InGa2P2As (Pmm2), S substituting for As (next to 4 Ga), 1 in 4 by r2SCAN (remark: doubtful) → substitutional energy 0.51 eV
ordered Cd0.5Hg0.5Te (P3m1, No. 156), thallium at the mercury position (Tl_Hg), 1 out of 9 by r2SCAN+D3(BJ)-ATM (remark: doubtful) → substitutional energy 0.39 eV
LaNi6Ge4 (P-6m2, No. 187), indium at the germanium position (In_Ge) (9-fold site), 1 out of 12 by HSE06 (remark: doubtful: it includes the strain energy of another functional's geometry) → substitutional energy 0.97 eV
HfSn2S6 (P-3m1, No. 164), bromine at the sulfur position (Br_S) (site 1 of 3), 1 out of 24 by rev-vdW-DF2 → substitutional energy -0.04 eV
Sc6Ru5Sn (C2/m, No. 12), lanthanum at the scandium position (La_Sc) (9-fold site), 1 out of 12 by r2SCAN+SOC (remark: doubtful: it includes the strain energy of another functional's geometry) → substitutional energy 1.70 eV
Ni3Au3Te8 (R-3m), Cu substituting for Au (6-fold site), 1 in 6 by PBEsol → substitutional energy -0.02 eV
ordered Cd0.75Zn0.25Se0.25Te0.75 (Pmm2, No. 25), antimony at the cadmium position (Sb_Cd) (next to 1 Se and 3 Te), 1 out of 12 by PBEsol → substitutional energy 2.27 eV
Sn2OF5 (C2/m, No. 12), chlorine at the oxygen position (Cl_O), 1 out of 4 by SevenNet-l3i5 (machine-learned potential) → substitutional energy 2.48 eV
Mg5ZnO6 (P-3m1, No. 164), indium at the zinc position (In_Zn), 1 out of 4 by r2SCAN → substitutional energy 2.64 eV
La2AgSi3 (Fmmm, No. 69), yttrium at the lanthanum position (Y_La) (next to 4 Ag and 8 Si), 1 out of 8 by PET-OMat-S (machine-learned potential) → substitutional energy 0.25 eV
ordered Mg0.5Cd0.5Se (Pmc21, No. 26), zinc at the cadmium position (Zn_Cd), 1 out of 8 by TM (remark: doubtful: it includes the strain energy of another functional's geometry) → substitutional energy -0.09 eV
iodine (C2, No. 5), substitutional selenium impurity (Se_I) (site 3 of 4), 1 out of 24 by HSE06+D3(BJ) (remark: doubtful: it includes the strain energy of another functional's geometry) → substitutional energy 1.12 eV
Al6PAs5 (C222, No. 21), antimony at the arsenic position (Sb_As) (site 1 of 3), 1 out of 10 by PET-OMat-S (machine-learned potential) → substitutional energy 0.90 eV
Pb2TiNbO6 (P4/mmm, No. 123), hafnium at the titanium position (Hf_Ti), 1 out of 4 by TM (remark: doubtful: it includes the strain energy of another functional's geometry) → substitutional energy -0.72 eV
Pt2Ag (I4/mmm, No. 139), palladium at the platinum position (Pd_Pt), 1 out of 18 by r2SCAN → substitutional energy -0.13 eV
Pd2Sn (Pnma, No. 62), gallium at the tin position (Ga_Sn), 1 out of 8 by r2SCAN → substitutional energy -0.34 eV
CsYbS2 (P63/mmc), As substituting for S, 1 in 16 by PBEsol → substitutional energy 2.49 eV
In4Al2NP5 (Pm, No. 6), silicon at the aluminum position (Si_Al) (site 2 of 2), 1 out of 4 by PBEsol → substitutional energy 1.20 eV
Ti2MoC2Si (P63mc, No. 186), aluminum at the titanium position (Al_Ti) (3-fold site), 1 out of 16 by PBEsol → substitutional energy 2.31 eV
ordered Ge3.5Si2.5C (R3m, No. 160), tin at the germanium position (Sn_Ge) (site 7 of 7), 1 out of 21 by SevenNet-l3i5 (machine-learned potential) → substitutional energy 0.67 eV
Hf3ZrS3Se5 (P1), Cl substituting for Se (site 1 of 5), 1 in 10 by PBEsol (remark: doubtful: it includes the strain energy of another functional's geometry) → substitutional energy -0.72 eV
In4Ga4SeTe7 (Pm), Ge substituting for Ga (site 2 of 4), 1 in 8 by SevenNet-l3i5 (machine-learned potential) (remark: doubtful: it includes the strain energy of another functional's geometry) → substitutional energy 0.77 eV
Sr2TeI2 (P-3m1), Sb substituting for Te, 1 in 7 by rVV10 → substitutional energy 2.53 eV
RuSeTe (P21/c, No. 14), bismuth at the tellurium position (Bi_Te), 1 out of 8 by LDA (remark: doubtful: it includes the strain energy of another functional's geometry) → substitutional energy 0.94 eV